Simulation summary

| compound | symmetry | method | remark | formation energy [eV/atom] |
|---|---|---|---|---|
| CuNiCo6Al4 | I4/mmm | LDA | doubtful: it includes the strain energy of another functional's geometry | -0.4 |